{"formula": "RbSeO2Cl", "sg": "No. 11", "xc": "r2SCAN meta-GGA", "O 2p PDOS per atom integrated over occupied states": 4.8, "oxygen 2p band centre (filled states only, valence band top at zero) [eV]": -2.31}